Simulation summary

GGA-PBEsol gives neutral F at an interstitial site in Se₅TeY₄ in #12 (30-atom cell, μi = μi(pure element)) a formation enthalpy of -2.55 eV.
r2SCAN meta-GGA gives a neutral vacancy on the Sn sublattice (site 3 of 6) in GeSiSn₃ in #8 (30-atom cell, μi = μi(pure element)) (remark: doubtful) a formation enthalpy of 2.55 eV.
r2SCAN meta-GGA predicts that a neutral Ga antisite on the Sc site in Ga₅RuSc in #123 (28-atom cell, μi = μi(pure element)) has a formation enthalpy of 3.86 eV.
SevenNet-0 (machine-learned potential) predicts that a neutral Fe-on-Zn antisite in Ta4FeZn in P4/mcc (24-atom cell, from the pure elements) has a formation enthalpy of -0.44 eV.